When GaMe2Cl adsorbed on hydroxylated α-Al2O3(0001), with 15.3 bridging OH per nm² (coverage 0.73 per nm², intact) is calculated with rev-vdW-DF2//r²SCAN+rVV10 (remark: not checked against measurements; counts from the monomer, though the vapour can be largely dimers), the electronic adsorption energy ΔE_ads, exothermic negative is -1.30 eV.